Simulation summary

crystal, space group, method, remark, E_form [eV per atom], expt.
Au2 C3 S3, P-1, PBEsol, -, 0.12, -
Au4 In3 Sn3, P3m1, LDA, doubtful: it includes the strain energy of another functional's geometry, -0.23, -
Se1 Ti1 Zr3, Pm-3m, r2SCAN, -, -0.04, -
orthorhombic BaTiO3, -, PBEsol, -, -3.23, BaTiO3 (P4mm): formation enthalpy = -1659.8 kJ/mol (298 K)
Hg1 Mo1 O4, P2/c, TPSS, -, -1.36, -
Al3 Ca3 Nb1 O14 Sn2, P321, PBEsol, -, -2.65, -
Ag6 Cu1, C2/m, r2SCAN, -, 0.05, -
Mo5 Ti3, Im-3m, PBEsol, -, -0.09, -